TmHf3B8 in P6/mmm by r²SCAN -> heat of formation -1.0 eV atom⁻¹
Tc2Os7C in P-6m2 by r²SCAN -> modulus of rigidity 259 GPa, Young modulus 642 GPa
Cu3ZrO4 in C2/m by Meep, on r²SCAN+U with the gap of HSE06 -> wire-grid PER at 193 nm 30.0 dB, wire-grid transmittance T at λ = 193 nm 29 %
Na4(CN)2(CN2) in I-42d by r²SCAN -> volume 15 Å³ per atom